{"compound": "GaN", "system": "Ir interstitial, charge 0, spin 1/2, about Cs symmetry, nucleus: Ga with 4 N at 1.91 to 2.06 Å and 1 Ir at 2.43 Å, 2.43 Å from the atom with the most spin, mean of 2 alike", "method": "PBEsol on HSE06 geometries", "remark": "the isotropic part lacks core polarization", "A_iso(⁶⁹Ga) [MHz]": -52.4, "axial hyperfine coupling constant b of ⁶⁹Ga (with A∥ = a + 2b) [MHz]": 4.26}